First-principles data

crystal  functional  remark  segregation energy from the Ru lattice interior, most stable bulk site as reference (negative = stable segregation) [eV]
diffusion of Ge along the (10-12)[1-210] symmetric tilt GB in hcp Ru  GGA-PBEsol  the same calculation in r2SCAN missed its lab check  -0.85